An In atom (with a share of the trapped electrons; neighbours O at 2.04, 2.10, 2.12, 2.24 and 2.37 Å; nearest metal Ga at 3.12 Å; 2.25 Å from the defect) at an O vacancy (charge 0; the missing O was bonded to 2 In and 2 Ga; nearest metals Ga at 1.7 Å, In at 2.3 Å, Ga at 2.4 Å, In at 2.5 Å and Ga at 3.5 Å) in amorphous In-Ga-O with In:Ga = 3:1 was studied in LAK ΔSCF on r2SCAN geometries (remark: not checked against measurements; a learned potential made the glass; the structure isn't a minimum in HSE06; it may ionize in a larger cell), where its EB(In 3d) − ⟨EB(In 3d, defect-free film)⟩ equals -0.21 eV.

Within LAK ΔSCF on r2SCAN geometries, an In atom (neighbours O at 2.18, 2.20, 2.22, 2.26 and 2.32 Å; H at 1.78 Å; nearest metal In at 3.08 Å; 1.78 Å from the defect) at interstitial H (charge -1; as H on metal; nearest metals In at 1.8 Å, In at 2.3 Å, In at 2.5 Å, In at 3.1 Å and In at 3.1 Å) in amorphous In-Zn-O with In:Zn = 5:1 (remark: not checked against measurements; a learned potential made the glass; usually not the lowest form at this charge; includes a lasting rearrangement of the glass; without the cell's charged background, about 0.2 eV higher per unit of positive charge) is found to have an EB(In 3d) − ⟨EB(In 3d, defect-free film)⟩ of 0.09 eV.

An In atom (bonded to 6 O at 2.01 to 2.48 Å; 1.6 Å from the defect's centre; 2.5 Å into the amorphous InGaZnO4 from the interface) at a Ga vacancy with added H (charge 0; 1.3 Å into the amorphous InGaZnO4 from the interface) in a stack of atomistic model 2 of the all-amorphous SiO2-on-InGaZnO4 stack was studied in HSE06 ΔSCF (remark: atoms' shifts narrowly missed their lab check; one small model of the interface; includes a wider rearrangement of the stack; atoms move off their sites), where its In 3d binding energy shift with respect to the same atom without the defect equals -0.77 eV.